Computed values

According to r2SCAN, MgCu2 (space group Fd-3m, cubic) has a density of 5.96 g/cm³, an energy above competing phases of -57 meV/atom, a cohesive energy of 3.29 eV/atom and a states at Fermi level of 0.39 per eV per atom. As measured, it has a density of 5.7924 g/cm³ (single crystal, 200 K).
According to HSE06, Sr8Pd23PtO32 (space group I-4m2, tetragonal) has a theoretical band gap of 0.16 eV.
According to r²SCAN+rVV10, Li8As2Se (space group R-3m, rhombohedral) has a formation energy of -0.97 eV/atom.
According to the study of adsorption in HSE06 (starting from r²SCAN+rVV10's structures), CsI7(110) surface (space group Cmcm, orthorhombic) has an adsorption energy of CO by HSE06 of -0.01 eV.